DFT results

HSE06 run on Al2O3 on Ga-terminated GaAs(001), Al atom (bonded to 5 O at 1.81 to 1.96 Å; 6.6 Å into the amorphous Al2O3 from the interface) in a stack (remark: one small model of the interface) finished: intrinsic-atomic-orbital (IAO) charge of Al (ground state) = 1.33 e
scalar-relativistic CCSD(T) run on isolated neutral Cs–Tl diatomic system, lowest state found, E(AB) − E(A) − E(B) (remark: not checked against measurements) finished: interaction energy (0.45 Å apart) = 6565.5 eV, interaction energy (0.5 Å apart) = 4779.1 eV, interaction energy (0.6 Å apart) = 2684.4 eV, interaction energy (0.7 Å apart) = 1567.0 eV, interaction energy (0.8 Å apart) = 964.0 eV, interaction energy (0.9 Å apart) = 608.6 eV
HISS run on stack of orthorhombic HfO2(100) on amorphous Al2O3, at interface 1 (remark: one small model of the interface; the same calculation in HSE06 missed its lab check) finished: valence band offset (VBM of orthorhombic HfO2 less that of amorphous Al2O3) = -0.34 eV, conduction band offset (CBM of amorphous Al2O3 less that of orthorhombic HfO2) = -0.07 eV
ωB97M-V//ωB97X-D3(BJ) run on gaseous Al(GeH3)Cl2, name: dichloro(germyl)aluminium finished: Al 3p share of the extra electron's orbital in the relaxed anion = 37 %, Al 3s share of the extra electron's orbital in the relaxed anion = 26 %, Cl 3p share of the extra electron's orbital in the relaxed anion = 12 %, Ge 4p share of the extra electron's orbital in the relaxed anion = 6 %, H 1s share of the extra electron's orbital in the relaxed anion = 5 %, share of the extra electron's orbital in the relaxed anion that lies outside the free atoms' occupied shells = 10 %
HSE06 run on HZO (space group P21), W on the Hf site, alloy with an ordered atomic arrangement finished: zero phonon line (hole capture at charge +1) = 3.07 eV, relaxation energy (hole capture at charge +1) = 0.94 eV, mean phonon energy (hole capture at charge +1) = 75 meV, lower bound on the Huang Rhys factor (hole capture at charge +1) = 12.5, classical barrier to nonradiative capture (hole capture at charge +1) = 1.21 eV, emission peak if radiative (hole capture at charge +1) = 2.13 eV
r2SCAN run on amorphous 1:3:2 indium-gallium-zinc oxide, O atom (bonded to 2 Ga and 1 Zn; 2.87 Å from the defect) at interstitial H (charge +1; as a hydroxyl; nearest metals Ga at 2.5 Å, Zn at 2.6 Å, Zn at 2.6 Å, Zn at 2.7 Å and Zn at 2.7 Å) (remark: such values missed their lab check; a learned potential made the glass) finished: quadrupole coupling C_Q of ¹⁷O = 4.76 MHz, field-gradient asymmetry η = 0.56
HISS run on silicon, Se-As pair (Se_Si–As_Si), net spin moment: 0 μB for charge +1, 1 μB for charge 0 (remark: such barriers missed their lab check, and real ones can be far lower) finished: Marcus capture barrier (electron capture at charge +1) = 0.06 eV
RPBE//rev-vdW-DF2 run on AlCl3(ads) on Al3Sc(111) with Al/Sc termination (remark: the same calculation in rev-vdW-DF2 missed its lab check) finished: adsorption energy (negative if bound) = -0.90 eV, formation energy (against Al(s), HCl(g) and H2(g)) = -3.79 eV
one-shot HSE06 on r2SCAN+rVV10 orbitals and geometries run on free-standing HfO2 slab (parent phase: antipolar orthorhombic Pbca, orientation: (210), cation layers: 5), indexing cell: 10.0 × 5.2 × 5.0 Å, adsorbates: none (remark: not checked against measurements) finished: surface energy (mean of both faces) = 1.76 J/m², energy relative to the bulk monoclinic (P21/c) phase = 858.3 meV per cation, energy of the crystal that it was cut from relative to the bulk monoclinic (P21/c) phase = 56.9 meV per cation
r2SCAN+rVV10 run on wurtzite Al0.67Sc0.33N co-doped with Ca on 2.08% of cation sites and O on 2.08% of anion sites, zero stress, one Al31Sc16CaN47O SQS supercell, coherent switching path through the planar layered-hexagonal structure finished: volume per cation site (at the transition state) = 22.23 Å³, c/a ratio (at the transition state) = 1.291, calculated band gap (at the transition state) = 2.14 eV
optB88-vdW//r2SCAN+rVV10 run on bare TiN(100), MoO2Cl2 adsorbed on a full inhibitor layer of aniline (bound by aniline → C6H6N* + ½ H2; 4.5 per nm²), 1.78 nm² cell (remark: not checked against measurements; it binds more strongly between the inhibitors; its electronic state is in doubt) finished: molecular adsorption energy (negative if bound) = -0.48 eV
r2SCAN run on C (space group Fd-3m), interstitial Zn, charge +2 finished: on-site force constant of Zn (in any direction) = 43.2 eV/Å²
rev-vdW-DF2 run on pseudomorphic Nb/Al(110) (remark: the same calculation in r2SCAN+rVV10 missed its lab check on wetting; the program warned about an electronic state) finished: binding energy per atom of the first monolayer against free atoms (positive if bound) = 6.44 eV
ωB97M-V//ωB97X-D3(BJ) run on the gas-phase dissociative electron attachment e⁻ + H2NCH2CH2NH2 → CH2NH2⁻ + CH2NH2, parent molecule: ethylenediamine (remark: not checked against measurements) finished: thermochemical threshold energy at 0 K = 3.70 eV
LC-ωPBE-D3(BJ)/SMD//B3LYP-D4 run on H3O⁺-assisted Si–O bond scission of Si(OH)3-OH by aqueous HF, associative mechanism, 3 additional explicit waters, preformed etchant complex at 1 mol/L (remark: this method missed its lab check) finished: Gibbs energy of the reactant complex relative to the separated reactants (25 °C) = 26.7 kJ/mol, Gibbs energy of the first transition state relative to the separated reactants (Si-F forms and 3 H transfers, 25 °C) = 63.6 kJ/mol, Gibbs energy of the intermediate relative to the separated reactants (adduct, 25 °C) = 19.7 kJ/mol, Gibbs energy of the second transition state relative to the separated reactants (Si-O breaks, 25 °C) = 30.4 kJ/mol, Gibbs energy of the product complex relative to the separated reactants (25 °C) = 4.1 kJ/mol
scalar-relativistic r2SCAN run on isolated neutral W–Au diatomic system, most stable electronic state found finished: highest occupied orbital energy (1.6 Å apart) = -3.74 eV, highest occupied orbital energy (1.8 Å apart) = -3.92 eV, highest occupied orbital energy (2 Å apart) = -4.22 eV, highest occupied orbital energy (2.2 Å apart) = -4.50 eV, highest occupied orbital energy (2.4 Å apart) = -4.77 eV
PBEsol on r2SCAN geometries run on amorphous Ta2O5 between TiN(001) electrodes, mean line of the regular O atoms 3 to 5.5 Å from the metal in the amorphous Ta2O5 in a stack (remark: one small model of the interface) finished: standard deviation over atoms of the initial-state O 1s shift = 0.31 eV
B2GP-PLYP-D3(BJ)//ωB97X-D3(BJ) run on dissociative electron ionisation of isolated Sb(SiH3) (products: Sb⁺, SiH3, 2 e⁻) (remark: not checked against measurements; an atom's spin-orbit lowering may be too small) finished: thermochemical threshold energy at 0 K = 10.79 eV
r2SCAN+rVV10 with PBEsol's Born charges and ε∞ run on Sn-doped rutile TiO2 (6 Sn replacing Ti in 8 formula units), single SQS, relaxed to zero stress, space group Cm, ideal rutile axes a ≤ b, single domain, 0 K, constant strain (remark: this method missed its lab check; functionals disagree over twofold along one direction; functionals disagree on whether it's polar; the cell is polar, so this may be a frozen ferroelectric's response; undoped rutile TiO2 comes out much too soft) finished: lowest principal static permittivity = 17.0, middle principal static permittivity = 20.7, highest principal static permittivity = 119
r2SCAN run on low-density a-InGaZnO4 (ρ = 4.75 g/cm³), O atom (bonded to 1 In, 1 Ga and 1 Zn; 3.21 Å from the defect) at interstitial H (charge -1; as a hydroxyl; nearest metals Zn at 2.6 Å, In at 2.7 Å, Ga at 2.7 Å, Zn at 2.8 Å and Ga at 2.9 Å) (remark: such values missed their lab check; a learned potential made the glass; metals trap two of the electrons, and in HSE06 such forms are almost never as stable as charge +1; includes a lasting rearrangement of the glass) finished: quadrupole coupling C_Q of ¹⁷O = -3.42 MHz, field-gradient asymmetry η = 0.36
r2SCAN run on wurtzite-structure Al0.67Sc0.33N with 12.5% cation-site occupancy by titanium and 4.17% charge-compensating metal-site vacancies, zero stress, single Al24Sc16Ti6N48 SQS, monodomain state (remark: the same calculation in r2SCAN+rVV10 missed its lab check) finished: piezoelectric constant d33 = 54.6 pm/V, piezoelectric constant d31 = -18.1 pm/V, piezoelectric constant d15 = -0.9 pm/V, piezoelectric constant d33,f of a clamped film (along c) = 22.88 pm/V
HSE06 on r2SCAN geometries run on amorphous In-Ga oxide (In:Ga = 1:1), O atom (neighbours Ga at 1.89 Å (which has 5 O), In at 2.13 Å (5 O), In at 2.21 Å (6 O); 2.94 Å from the defect) at an O vacancy (charge +1; the missing O was bonded to 3 In and 1 Ga; nearest metals Ga at 1.8 Å, In at 2.3 Å, In at 2.6 Å, In at 2.7 Å and Ga at 3.6 Å) (remark: a learned potential made the glass; this form is never the stable one in HSE06) finished: net s spin on the atom (in its PAW sphere) = 0.006 electrons, net p spin on the atom (in its PAW sphere) = 0.047 electrons
TASK on r2SCAN+rVV10 geometries run on wurtzite AlN(0001) film sandwiched between two Rh(001) electrodes under short-circuit boundary conditions, 8 cation planes in the film, lattice mismatch taken up by straining the fcc rhodium, sharp-interface monodomain model (remark: not checked against measurements) finished: out-of-plane electric field in the film (negative if it opposes the polarization) = -0.4 MV/cm
r2SCAN-D4//rev-vdW-DF2 run on solid W(C2HF6P)(CO)5 (C2HF6P has SMILES FC(F)(F)PC(F)(F)F), molecular crystal, space group P-1, 2 formula units per primitive cell (remark: the same calculation in rev-vdW-DF2 missed its lab check on differences between like compounds) finished: static sublimation energy (no vibrations) = 89.3 kJ/mol, sublimation enthalpy at 298 K = 83.7 kJ/mol, D4 dispersion part of the static sublimation energy = 53.3 kJ/mol